Calculated properties

H3O⁺-promoted acid hydrolysis of the Si–N bond at the Si(NH2)2-NH unit of the silicon nitride model ring Si(NH2)2NH(SiH2NH) in water, associative attack at 1 molar etchant, with 3 more water molecules included explicitly by r2SCAN-D4/SMD//B3LYP-D4 (remark: this method missed its lab check; probably overstates the barrier, as another protonated group would leave first; ωB97M-V's Si-N barriers are far below those from measured etch rates) -> largest free energy barrier at 25 °C measured from the reactants or any preceding minimum 15.2 kJ mol⁻¹, log₁₀(k_TST/s⁻¹) per bond (25 °C, [etchant] = 1 M) 10.1
MgCp2 adsorbed on hydroxylated α-Al2O3(0001), with 15.3 bridging OH per nm², molecularly adsorbed at 0.73 per nm² by ωB97M-V//r2SCAN+rVV10 (remark: not checked against measurements; partly dissociated, with a bond stretched by over 18%) -> ΔE_ads (negative means binding) -0.83 eV
isolated neutral Hg–Hg diatomic system, spin treatment: unrestricted, state: lowest found by scalar-relativistic ωB97M-V (remark: unlike r2SCAN's) -> net number of unpaired spins at a separation of 0.5 Å 2
gaseous Ti(allyl)Cl3, name: (allyl)trichlorotitanium by ωB97M-V without VV10//ωB97X-D3(BJ) -> μ 4.07 D
SF6 on β-Si3N4(0001) with 6.0 F and 6.0 NH per nm², molecularly adsorbed at 0.67 per nm² by HSE06-D3//r2SCAN+rVV10 (remark: not checked against measurements) -> ΔE_ads (negative means binding) -0.26 eV
[TeOF6]2− in water, seven-coordinate pentagonal bipyramid, singlet spin state by B3LYP-D4/C-PCM with no outer waters -> min. bond length (Te-F) 1.937 angstrom, longest Te–F bond length 2.024 angstrom, Te–O(oxo) bond distance 1.836 angstrom
gaseous TeBr(NH2), name: amidobromotellurium by ωB97M-V//ωB97X-D3(BJ) -> Te 5p character of the vertically ionized orbital 81 %, Br 4p character of the vertically ionized orbital 17 %, root-mean-square radius of the orbital emptied on vertical ionisation 1.8 angstrom
the gas-phase oxidative addition RhCp(CO) + CH3CH2I → Rh(C2H5)CpI(CO) by transition-state theory with Eckart tunneling on r2SCAN-D4//ωB97X-D3(BJ) (remark: the same calculation in ωB97M-V missed its lab check on rates; overstated, as the saddle lies below the reactants; may be far slower at low pressure; backside and radical paths weren't searched) -> log10(k∞/cm³ molecule⁻¹ s⁻¹) at 100 °C -9.8, log10(k∞/cm³ molecule⁻¹ s⁻¹) at 200 °C -10.6, log10(k∞/cm³ molecule⁻¹ s⁻¹) at 300 °C -11.4, log10(k∞/cm³ molecule⁻¹ s⁻¹) at 400 °C -12.0
an isolated pair of neutral Co and Lu atoms, lowest electronic state found, head-on collision, by centre-of-mass energy by scalar-relativistic r2SCAN (remark: not checked against measurements) -> apsis of the collision at 300 eV 0.834 angstrom, apsis of the collision at 1000 eV 0.633 angstrom, apsis of the collision at 3000 eV 0.4605 angstrom
elementary step cyclo[CH2CH2CH2CH2CH2CH2]* → cyclo[CH2CH2CH2CH2CH2CH]* + H* on the W(110) surface by RPBE//rev-vdW-DF2 (remark: not checked against measurements) -> reaction energy with each species adsorbed separately -0.21 eV
β-ZrF4(100), reaction Zr* + F* + Hhfac(g) → Zr(hfac)* + HF(g) at a top Zr atom (originally bonded to 6 F), 1.54 nm² cell by rev-vdW-DF2//r2SCAN+rVV10 (remark: not checked against measurements) -> reaction energy of ligand uptake -0.40 eV
gas-phase formation of RhHCl2 and Al(CH3)2Cl from RhCl3 and AlH(CH3)2 via ligand exchange by ωB97X-D3(BJ) (remark: a ground state's spin is unsure) -> S(products) − S(reactants) at 298 K and 1 bar 16.8 J/(mol K), ZPE contribution to the enthalpy of reaction 1.5 kJ mol⁻¹
reaction Pt(CH3)2(Cp)* → Pt(CH3)2* + (Cp)* on Si-terminated PtSi(011) (axes b < a < c) by harmonic transition-state theory on r2SCAN+rVV10//rev-vdW-DF2 (remark: the same calculation in rev-vdW-DF2 missed its lab check on barriers; the barrier may be far too high, as the path may not begin at the reactant's lowest pose) -> log10 kf(200 °C) in s⁻¹ 10.3, log10 kf(300 °C) in s⁻¹ 10.9, log10 kf(400 °C) in s⁻¹ 11.3
MoCl on B/Mo(110) at an B precoverage of 23.2 atoms/nm², surface cell area 1.12 nm² by rev-vdW-DF2 (remark: this method missed its lab check on clean surfaces) -> energy of formation from Mo(s), HCl(g) and H2(g) -2.99 eV, E_ads − E_ads(clean surface), positive if weaker -2.26 eV
a free-standing (101) film of 5 cation layers cut from tetragonal (P42/nmc) Hf0.5Zr0.5O2, indexed on a 3.6 × 3.6 × 5.2 Å cell, Hf and Zr in alternate planes, with 2 H2O taken up on each face per 45 Å² cell by one-shot HSE06 on r2SCAN+rVV10 orbitals and geometries (remark: not checked against measurements; it may have no barrier to the lower form; only metastable) -> formation energy relative to monoclinic P21/c bulk and gas-phase H2O at 0 K 207.6 meV per cation
(111)-oriented CoSi2 with a bare surface ending in the atomic planes Si, Co, Si, surface Co atom (bonded to H and 7 Si; 0.5 Å below the adsorbate-free surface's top heavy atom; one of 2 alike) beside reacted trisilylamine (split into H7NSi3 (on Co and Si), H (on Co) and H (on Co and Si)), adsorption density 0.91 nm⁻² by PBEsol ΔSCF on r2SCAN+rVV10 geometries (remark: its lab check passed, but had no case like this; its calibration, in a metal, may not carry over; other products may be lower) -> Co 2p3/2 XPS peak position on a Fermi-referenced binding-energy scale calibrated with one measured line 778.58 eV
dissociative electron ionisation of an isolated IrI2 molecule into IrI⁺, atomic iodine and 2 outgoing electrons by r2SCAN-D4//ωB97X-D3(BJ) (remark: not checked against measurements; includes a large, rough spin-orbit shift) -> Eth (thermochemical, 0 K) 11.50 eV
Al/Sc-terminated Al3Sc(111) with adsorbed CH3CH(CH3)CH3 by optB88-vdW//rev-vdW-DF2 (remark: the same calculation in rev-vdW-DF2 missed its lab check on binding energies) -> harmonic free energy of adsorption at 10 Pa and 200 °C 0.57 eV, harmonic free energy of adsorption at 10 Pa and 300 °C 0.79 eV, harmonic free energy of adsorption at 10 Pa and 400 °C 1.00 eV
gaseous Ta(NtBu)(NH2), name: amido(tert-butylimido)tantalum by binary-encounter-Bethe (BEB) theory on Hartree-Fock orbitals with an ωB97M-V threshold (remark: not checked against measurements; Hartree-Fock's electronic state may differ from DFT's) -> electron-impact total ionization cross section (TICS) at 8 eV 0.727 Å², electron-impact total ionization cross section (TICS) at 10 eV 1.61 Å², electron-impact total ionization cross section (TICS) at 12 eV 2.75 Å², electron-impact total ionization cross section (TICS) at 15 eV 4.90 Å², electron-impact total ionization cross section (TICS) at 20 eV 9.32 Å², electron-impact total ionization cross section (TICS) at 30 eV 15.4 Å²
low quartz (SiO2), pair made of an O-site vacancy and B replacing Si, defect charge of +1 by r2SCAN (remark: such values missed their lab check; an unsure alignment) -> initial-state Si 2p core-level shift ΔEB with respect to the perfect crystal for the atom at 5.0 Å from the defect centre 0.51 eV, initial-state O 1s core-level shift ΔEB with respect to the perfect crystal for the atom at 5.2 Å from the defect centre 0.41 eV, initial-state EB(defective) − EB(pristine) for Si 2p, averaged over 2 atoms 5.2 Å from the defect center 1.68 eV, initial-state O 1s core-level shift ΔEB with respect to the perfect crystal for the atom at 6.6 Å from the defect centre 1.21 eV
bare Cu(111) surface, full inhibitor layer of benzaldehyde (bound by benzaldehyde → C7H5O* + ½ H2), A = 1.48 nm², θ = 4.7 molecules nm⁻² by r2SCAN+rVV10 (remark: the full layer is unfavourable at 200 °C and 100 Pa; this layer may not form) -> largest opening diameter after removal of the most weakly bound molecule 2.8 angstrom, vdW surface coverage fraction 0.99, diameter of the widest gap between adsorbed molecules 0.3 angstrom, average height of each molecule's highest atom above the surface 6.6 angstrom
CHC* on Al-terminated θ-CuAl2(001), surface cell area 1.46 nm² by optB88-vdW//rev-vdW-DF2 (remark: not checked against measurements; the surface itself rearranges; lies above a mixture of thinner and denser layers in rev-vdW-DF2) -> adlayer formation energy per adsorbate at 4.1/nm², with gaseous CH4 and H2 as reference states 3.20 eV
InGaZnO4 in a low-density amorphous state at 5.24 g/cm³, O atom (neighbours Ga at 1.82 Å (which has 3 O), Zn at 2.05 Å (4 O), Zn at 2.15 Å (4 O), In at 2.53 Å (5 O); 2.06 Å from the defect) at an O vacancy (charge +1; the missing O was bonded to 2 Ga and 1 Zn; nearest metals Ga at 1.6 Å, Ga at 1.8 Å, Zn at 2.0 Å, Zn at 3.1 Å and Ga at 3.7 Å) by HSE06 on r2SCAN geometries (remark: not checked against measurements; a learned potential made the glass; this form is never the stable one in HSE06) -> isotropic ¹⁷O hyperfine constant a_iso -36.4 MHz, principal ¹⁷O HFCC (smallest in magnitude) -20.4 MHz, principal ¹⁷O hyperfine coupling constant of intermediate magnitude -20.7 MHz, largest-magnitude principal component of the oxygen-17 hyperfine interaction -68.3 MHz
wurtzite AlN (space group P63mc), Cr on Al's site, in its lowest form at each charge by DD-r2SCAN (remark: not checked against measurements) -> relaxation volume in charge state 0 2.9 Å3, rate of change of formation energy with (001) in-plane biaxial tensile strain at charge 0 -116 meV/%, rate of change of the formation energy with uniaxial-stress tensile strain along [100], q = 0, lowest value over orientations -70 meV/%, strain derivative of the defect formation energy for uniaxial stress along [100] (tensile strain positive), charge state 0, maximum over defect orientations -27 meV/%
formation of the GaCl(NC4H8)⁺/Cl⁻ ion pair in electron collisions with free GaCl2(NC4H8) molecules, ligand: pyrrolidino by r2SCAN-D4//ωB97X-D3(BJ) (remark: not checked against measurements) -> Eth (thermochemical, 0 K) 7.84 eV
[Ga(H2O)6]³⁺(aq) + C2O4²⁻(aq) ⇌ [Ga(C2O4)(H2O)4]⁺(aq) + 2 H2O, ligand, in any protonation state: oxalate by r2SCAN-D4/SMD//B3LYP-D4 with 12 explicit outer waters (remark: the same calculation in ωB97M-V/SMD missed its lab check; the method's mean absolute error on like measurements is 1.9 log units) -> log10 of the stability constant at 25 °C 11.9
amorphous gallium zinc oxide with an atomic Ga:Zn ratio of 1:1, Ga atom (bonded to 4 O; 3.09 Å from the defect) at an O vacancy (charge 0; the missing O was bonded to 1 Ga and 2 Zn; nearest metals Ga at 1.4 Å, Zn at 1.6 Å, Zn at 2.2 Å, Ga at 3.1 Å and Ga at 3.5 Å) by LAK on r2SCAN geometries (remark: such values missed their lab check; a learned potential made the glass) -> ⁷¹Ga QCC (C_Q) 17.0 MHz
gas-phase electron-impact dissociative ionization e + SiH2(NCO) → SiH2⁺ + NCO + 2e by PBE0-D3(BJ)//ωB97X-D3(BJ) (remark: not checked against measurements) -> Eth (thermochemical, 0 K) 13.12 eV
RuAl (space group #221), V on Al's site at the antiphase boundary on (112), R = 1/2[11-1], after in-plane sliding away from the ideal structure by r2SCAN (remark: not checked against measurements) -> ΔE_seg (site adjacent to the fault plane, nearest position, negative = segregation favored) 0.052 eV
Si4O5N2 glass, reaction Si-O + HF → Si-F + H-O of one molecule with one Si-O bond, at one 1.65 Å bond selected for a low product energy, attacked Si coordinated by 2 O and 2 N, leaving O by 2 Si, Si–O–Si angle 91° by r2SCAN+rVV10 (remark: not checked against measurements; a learned potential made the glass) -> pre-reactive complex energy relative to the separated reactants (free molecule and empty glass) -0.16 eV
Li2CdSn (space group Fm-3m), r2SCAN structure by HSE06 + Boltzmann transport with a constant mean free path (remark: the same calculation in r2SCAN missed its lab check; the lattice has imaginary phonons at 295 K in one or more functionals; the mean Hall coefficient's sign depends on the scattering that is assumed) -> ordinary Hall coefficient R0 in the weak-field limit at 295 K (negative for electron-like carriers) 1.38 ×10⁻¹⁰ m³/C
elementary step cyclo[CH2CH2CH2CH2CH]* → cyclo[CH2CH2CH2CHCH]* + H* on the Ni(111) surface by harmonic transition-state theory on r2SCAN+rVV10//rev-vdW-DF2 (remark: the same calculation in rev-vdW-DF2 missed its lab check on barriers) -> log10 kf(200 °C) in s⁻¹ 12.2, log10 kf(300 °C) in s⁻¹ 12.4, log10 kf(400 °C) in s⁻¹ 12.5, log10 of the reverse rate constant in s⁻¹ at 300 °C, per site at unit coverages 7.4